DFT results

1. Fm-3m Co(111) on R-3m RbSmS2(0001): r2SCAN+rVV10 with HSE06 band edges (remark: this method failed a lab check: a barrier's change between two metals on one substrate; 4f levels left out) electron barrier 2.87 eV, hole barrier 0.222 eV
2. MgV₂O₆(001) (C2/m) with a ZrTe₃(001) (P2₁/m) overlayer: r2SCAN+rVV10 with HSE06 band edges (remark: this method failed a lab check: a barrier's change between two metals on one substrate) electron barrier 1.12 eV, hole barrier 2.86 eV
3. KMgH₃(110) (Pm3̄m) with a LiPd(101̄0) (P6̄m2) overlayer: r2SCAN+rVV10 with HSE06 band edges (remark: this method failed a lab check: a barrier's change between two metals on one substrate) electron barrier 1.00 eV, hole barrier 2.61 eV
4. Ir(111) on corundum-structured Ga₂O₃(0001): r2SCAN+rVV10 with HSE06 band edges electron barrier 2.28 eV; vs observed: Ir on Ga2O3 (β): Schottky barrier for electrons = 1.29 eV (n-type, e-beam evaporated contact, ideality factor 1.45, I-V)
5. NiO(100) (Fm3̄m) with a CuMnAs(001) (P4/nmm) overlayer: r2SCAN+rVV10 with HSE06 band edges (remark: this method failed a lab check: a barrier's change between two metals on one substrate) electron barrier 2.58 eV, hole barrier 2.05 eV
6. Cs₂ZrCl₆(100) (Fm3̄m) with a ZrN(100) (Fm3̄m) overlayer: r2SCAN+rVV10 with HSE06 band edges (remark: this method failed a lab check: a barrier's change between two metals on one substrate) electron barrier 0.422 eV, hole barrier 4.50 eV
7. P42/mnm TaO2(100) on P-3m1 AgScSe2(10-10): r2SCAN+rVV10 with HSE06 band edges (remark: this method failed a lab check: a barrier's change between two metals on one substrate) electron barrier 0.182 eV, hole barrier 1.17 eV
8. Ru(0001) on LaAlO₃(112̄0): r2SCAN+rVV10 with HSE06 band edges electron barrier 1.79 eV
9. CuZn(110) on Y₂SiO₅(001): r2SCAN+rVV10 with HSE06 band edges electron barrier 2.84 eV
10. P4/nmm PaAs2(001) on C2/m Al2O3(100): r2SCAN+rVV10 with HSE06 band edges (remark: this method failed a lab check: a barrier's change between two metals on one substrate) electron barrier 3.53 eV, hole barrier 3.11 eV
11. Na₃As(0001) (P6₃/mmc) with an Ag(111) (Fm3̄m) overlayer: r2SCAN+rVV10 with HSE06 band edges (remark: this method failed a lab check: a barrier's change between two metals on one substrate) electron barrier -0.216 eV, hole barrier 0.932 eV
12. GaN–a-Al₀.₈La₀.₂O₁.₅ interface: r2SCAN with hybrid band edges (remark: a learned potential made the glass; this method failed a lab check: barrier for electrons) electron barrier 2.34 eV